Simulation summary

* LiNbO3-type TaLiO3, Pt substitutional on Ta: r2SCAN nearest-neighbour Pt–O distance, charge state +3 1.89 angstrom, off-center distance of the Pt dopant, charge state +3 0.12 angstrom, nearest-neighbour Pt–O distance, charge state +2 1.91 angstrom, off-center distance of the Pt dopant, charge state +2 0.10 angstrom, nearest-neighbour Pt–O distance, charge state +1 1.92 angstrom, off-center distance of the Pt dopant, charge state +1 0.09 angstrom
* rhombohedral AlLaO3 (#167), Pt substitutional on La: DD-RSH-CAM nearest-neighbour Pt–O distance, charge state -1 2.08 angstrom, off-center distance of the Pt dopant, charge state -1 0.79 angstrom, nearest-neighbour Pt–O distance, charge state -2 2.25 angstrom, off-center distance of the Pt dopant, charge state -2 0.51 angstrom, nearest-neighbour Pt–O distance, charge state -3 2.65 angstrom, off-center distance of the Pt dopant, charge state -3 0.06 angstrom